First-principles data

Within r²SCAN, Y3Cu7Zn2 (R-3m) is found to have an absorption of a small sphere in water (400 to 700 nm) of 27 μm²/μm³ and an absorption of a small sphere in water (700 to 1350 nm) of 3.8 μm²/μm³.

Within r²SCAN, V2CoPt (P4/mmm) is found to have a resistivity times mean free path along worst axis of 14.5 ×10⁻¹⁶ Ω m².

Within r²SCAN, La<sub>2</sub>Cu<sub>2</sub>Ge<sub>3</sub> (No. 63) is found to have a mean Bader charge (La) of 1.44 e, a mean Bader charge (Cu) of -0.16 e and a mean Bader charge (Ge) of -0.85 e.

Within r²SCAN, BaNiPu<sub>2</sub>N<sub>4</sub> (No. 63) is found to have an electrons per atom (filled shells, Pu 5f) of 5.0, a band centre from the Fermi level (filled shells, Pu 5f) of -1.59 eV, an electrons per atom (filled shells, N 2p) of 3.9 and a band centre from the Fermi level (filled shells, N 2p) of -3.24 eV.